Computed values

Calculations on selenium on a carbon site at a coherent twin boundary (CTB) on (111) in carbon (space group No. 227) (defect charge of 0) with r2SCAN (remark: not checked against measurements; a lower structure may be missing) yield a segregation energy at the site closest to the fault plane (negative = bound) of -0.435 eV and a change in fault energy per 1% of sites, estimated for a dilute random solid solution of -6.8 mJ/m². With transition-state theory on rev-vdW-DF2//r²SCAN+rVV10, we obtain for bis(ethylcyclopentadienyl)ruthenium adsorbed on a full inhibitor layer of butylphosphonic acid (bound by BuPO3H2 + OH* → PC4H10O3* + H2O; 5.4 per nm²) on a-Al2O3 with an OH site density of 7.2 sites/nm² (1.11 nm² of surface per supercell) (remark: not checked against measurements; one patch of a glass that a learned potential made; the reference layer relaxed to a lower form; the slab has a lower form; with estimated vibrations) an Arrhenius activation energy of molecular desorption at 250 °C of 0.55 eV, a common logarithm of k_des in s⁻¹ for the molecularly adsorbed species leaving intact at 150 °C of 11.6 and a common logarithm of k_des in s⁻¹ for the molecularly adsorbed species leaving intact at 250 °C of 12.9. With r²SCAN+rVV10, we obtain for the reaction Mo(C6H6)2 → Mo(C6H6)* + C6H6 on β-Si3N4(0001) slab carrying 6.0 OH and 6.0 NH surface groups per nm² (1.50 nm² of surface per supercell) (remark: this method missed its lab check on barriers; a lower path may exist; a structure isn't fully relaxed; from a constrained structure, not a true saddle; the slab has a lower form) a ΔE‡ relative to the separated reactants of 2.21 eV. With B2GP-PLYP-D3(BJ)//ωB97X-D3(BJ), we obtain for the gas-phase dissociative electron attachment e⁻ + MeC≡CMe → CH3CCCH2⁻ + H (parent molecule: 2-butyne) (remark: not checked against measurements) a reaction threshold energy from thermochemistry at 0 K of 3.17 eV.